Computed values

## a single Ir adatom at a B step (with a triangular microfacet) of Ag(111)
r²SCAN+rVV10 results
remark: the adatom is metastable, as it's lower once it enters or rearranges the surface; functionals disagree on its spin
energy at the lower step edge relative to the terrace: -1.067 eV

## a single Ni adatom at a close-packed step of Ir(100)
RPBE results
remark: functionals disagree on its spin
energy at the lower step edge relative to the terrace: -0.243 eV